Within GFN1-xTB (tight binding), the neutral vacancy (VSi) in Si (silicon) (supercell size: 32 atoms, reference: pure elements) is found to have a formation energy E$_f$ of 2.93 eV. As measured, Si (Fd-3m) has a vacancy formation energy of 3.6 eV (error 0.2 eV).